WSb2S (space group C2/m), (110) surface, 6.3 Å film by PET-OMat-S (machine-learned potential) => surface energy 0.73 J/m2
Ti2Fe3Pt4 (space group C2/m), (001) surface, 7.7 Å film by MACE-MPA-0 (machine-learned potential) => surface energy 2.30 J/m2
bismuth selenide (Bi2Se3) (space group No. 11), (100) surface, film 21.7 angstroms in thickness by PET-OMat-S (machine-learned potential) => surface energy 0.08 J/m2
SrBe2PAs (space group No. 107), (100) surface, film 3.7 angstroms in thickness by r²SCAN (remark: doubtful: the cells may differ in a second way, such as a distortion that only some of them made, so their differences needn't come from the stated change) => surface energy 0.60 J/m2
TiAuZn2 (space group Fm-3m), (110) surface, 6.6 Å film by PBEsol => surface energy 1.48 J/m2
Ni3Ge (space group No. 59), (001) surface, film 8.6 angstroms in thickness by r²SCAN => surface energy 1.61 J/m2
Ga4BP4Sb (space group No. 160), (11-20) surface, film 3.8 angstroms in thickness by LDA (remark: doubtful: it includes the strain energy of another functional's geometry) => surface energy 0.52 J/m2
BaAg2 (space group P6/mmm), (11-20) surface, 7.2 Å film by r²SCAN => surface energy 0.66 J/m2
GdPdSb2 (space group P4/nmm), (101) surface, 8.0 Å film by optPBE-vdW (remark: doubtful: it includes the strain energy of another functional's geometry) => surface energy 0.84 J/m2
Mg4Rh5Zn (space group P4/mmm), (110) surface, 6.5 Å film by r²SCAN => surface energy 1.77 J/m2
TaPt8 (space group I4/mmm), (001) surface, 5.9 Å film by r2SCAN+SOC (remark: doubtful: it includes the strain energy of another functional's geometry) => surface energy 2.36 J/m2
CrRh3 (space group Pm-3m), (111) surface, 4.3 Å film by r²SCAN (remark: doubtful) => surface energy 2.16 J/m2
MgSc2Ge2 (space group No. 127), (101) surface, film 12.0 angstroms in thickness by N12 (remark: doubtful: it includes the strain energy of another functional's geometry) => surface energy 1.64 J/m2
FeCu2Al4 (space group No. 139), (101) surface, film 7.6 angstroms in thickness by PBEsol => surface energy 1.69 J/m2
Ga2AlBAs4 (space group No. 160), (11-20) surface, film 3.9 angstroms in thickness by LDA (remark: doubtful: it includes the strain energy of another functional's geometry) => surface energy 0.60 J/m2
aluminum (Al) (space group No. 213), (001) surface, film 6.9 angstroms in thickness by PBEsol => surface energy 1.02 J/m2 [experimental value: Al (fcc, Fm-3m): mean surface energy = 1.169 J/m² (polycrystal, ultrasonic measurement)]